Simulation summary

r2SCAN + SOC gives chalcopyrite Ga$_{0.5}$Al$_{0.5}$P an intrinsic carrier concentration at 900 K of 9.3e+14 cm⁻³.
r2SCAN + SOC predicts that Ag$_2$MgGeO$_4$ (I-4) (remark: The undoped crystal's own electrons and holes change the coefficient by 10 μV/K or more up to 10¹⁸ per cm³ at 600 K and up to 10²⁰ at 900 K, and the second set's often at heavier doping and lower temperature too. Those values, of which some even have their sign reversed, hang on the gap, and on giving electrons and holes the same relaxation time. r2SCAN usually makes a gap too narrow. HSE06 gives these bands a gap of 1.93 eV) has an intrinsic carrier concentration at 600 K of 9.3e+16 cm⁻³ and an intrinsic carrier concentration at 900 K of 2.1e+18 cm⁻³.